{"compound": "ordered Rb₀.₅K₀.₅Re₂As₂", "space_group": "C2/m", "system": "(010) face, 4.0 Å thick film", "method": "DFT-LDA", "density of states within about 0.2 eV of the Fermi energy [states/eV per atom]": 0.989}
{"compound": "BaSi2", "system": "(11-20) film, about 10 Å thick", "method": "GGA-PBEsol", "density of states within about 0.2 eV of the Fermi energy [states/eV per atom]": 0.323}
{"compound": "TiGeSi", "space_group": "C2/c", "system": "(001) face, 4.4 Å thick film", "method": "GGA-PBE", "density of states within about 0.2 eV of the Fermi energy [states/eV per atom]": 0.752}
{"compound": "ordered Zr₀.₅Ti₀.₅Si", "space_group": "Pmn2₁", "system": "(100) face, 7.4 Å thick film", "method": "GGA-PBE", "density of states within about 0.2 eV of the Fermi energy [states/eV per atom]": 0.608}